Computed values

## K3Ir6Ge5Si in Imm2, (001)-oriented surface
r2SCAN results
surface energy σ: 0.39 J m⁻²

## Sc6UN8 in Fm-3m
r2SCAN results
density: 5.42 g/cm^3
energy above the lowest-energy combination of other phases: 179 meV/atom
crystal binding energy relative to isolated atoms: 6.41 eV per atom

## GaSb5 in R3m, without spin polarization
r2SCAN+rVV10 results
formation energy from the elements: 0.00 eV per atom

## gallium(III) molybdate (Ga2Mo3O12) in P2/c
r2SCAN+U results
net spin moment: 0.00 μ_B/atom